{"formula": "Si0.75Ge0.25/Si0.5Ge0.5 heterostructure on Si0.5Ge0.5(001)", "xc": "HSE06+SOC", "CBO (Si0.5Ge0.5 − Si0.75Ge0.25) [eV]": 0.241, "VBO (Si0.75Ge0.25 − Si0.5Ge0.5) [eV]": -0.142, "calculated energy gap of Si0.75Ge0.25 [eV]": 0.869, "calculated energy gap of Si0.5Ge0.5 [eV]": 0.968}
{"formula": "Ni(001) on LaAlO3(11−20) (rhombohedral perovskite structure)", "xc": "r2SCAN+rVV10", "remark": "this method failed a lab check: a work of adhesion's change between two substrates", "interface separation energy [J/m2]": 1.61, "work of adhesion Wad (at most 2γ_metal) [J/m2]": 1.61, "contact angle [degrees]": 117}
{"formula": "GaAs0.9375P0.0625/In0.1875Al0.8125As heterostructure on GaAs(001)", "xc": "HSE06+SOC", "CBO (In0.1875Al0.8125As − GaAs0.9375P0.0625) [eV]": 0.107, "VBO (GaAs0.9375P0.0625 − In0.1875Al0.8125As) [eV]": 0.387, "calculated energy gap of GaAs0.9375P0.0625 [eV]": 1.354, "calculated energy gap of In0.1875Al0.8125As [eV]": 1.848}
{"formula": "Er3Si5/Si (111) interface, with Ir segregated at the interface", "xc": "DFT-r2SCAN", "interfacial energy [J/m2]": -0.20}
{"formula": "Cmcm NiB (010) on I-4 ZnGa2S4 (100)", "xc": "r2SCAN+rVV10 with HSE06 band edges", "remark": "this method failed a lab check: a barrier's change between two metals on one substrate", "n-type barrier height [eV]": 1.86, "p-type barrier height [eV]": 1.71}
{"formula": "Ge/Si0.28125Ge0.71875 heterostructure on Si0.25Ge0.75(110)", "xc": "HSE06+SOC", "CBO (Si0.28125Ge0.71875 − Ge) [eV]": 0.019, "VBO (Ge − Si0.28125Ge0.71875) [eV]": 0.283, "calculated energy gap of Ge [eV]": 0.646, "calculated energy gap of Si0.28125Ge0.71875 [eV]": 0.948}
{"formula": "Ni3Ge/AlGaN2 (000-1) interface", "xc": "r2SCAN with HSE06 band edges", "remark": "this method failed its lab check", "n-type barrier height [eV]": 2.24, "p-type barrier height [eV]": 1.95}
{"formula": "I41/amd MoB (001) deposited on P4mm PbTiO3 (100)", "xc": "r2SCAN+rVV10", "minimum atom–atom distance between film and substrate [Å]": 2.09, "interface dipole [eV]": 1.04}
{"formula": "Pd in place of Co at the interface of CoSi2(111) on Si(111), type B", "case": "1.95×10¹⁴ per cm²", "xc": "DFT-HSE06", "remark": "an idealized interface; the same calculation in r2SCAN failed its lab check", "Schottky barrier height for electrons, φBn [eV]": 0.53, "hole Schottky barrier height [eV]": 0.63}
{"formula": "Zr3Ti on amorphous ZrO2", "xc": "DFT-r2SCAN", "remark": "a learned potential made the glass; this method failed a lab check: effective work function on HfO₂", "effective gate work function φm,eff [eV]": 3.722}
{"formula": "largely disordered HfIr on an Al2O3 substrate", "xc": "DFT-r2SCAN", "remark": "a learned potential made the glass", "metal work function after separation from the dielectric [eV]": 3.521, "work of separation with slabs frozen at the interface geometry [J/m2]": 4.617}
{"formula": "Co (0001) bonded to CaCO3 (10−14)", "xc": "r2SCAN+rVV10", "remark": "this method failed a lab check: a work of adhesion's change between two substrates", "interface separation energy [J/m2]": 0.75, "work of adhesion Wad (at most 2γ_metal) [J/m2]": 0.75, "contact angle [degrees]": 135}
{"formula": "CdZr on an Al2O3 substrate", "xc": "r2SCAN with HSE06 band edges", "remark": "a learned potential made the glass; doubtful", "p-type barrier height [eV]": 4.558}
{"formula": "R-3m PtCoO2(01-12) on P21/c ZrO2(11-1)", "xc": "r2SCAN+rVV10", "minimum atom–atom distance between film and substrate [Å]": 1.86, "interface dipole [eV]": 0.25}
{"formula": "Hf on 3C-SiC(110)", "xc": "DFT-r2SCAN", "interfacial energy [J/m2]": 0.54}
{"formula": "β-Al1.25Ga0.75O3/β-Al0.5Ga1.5O3 heterostructure on β-Al1.25Ga0.75O3(010)", "xc": "a dielectric-dependent hybrid+SOC", "remark": "this method failed a lab check: barrier for holes", "VBO (β-Al1.25Ga0.75O3 − β-Al0.5Ga1.5O3) [eV]": -0.153}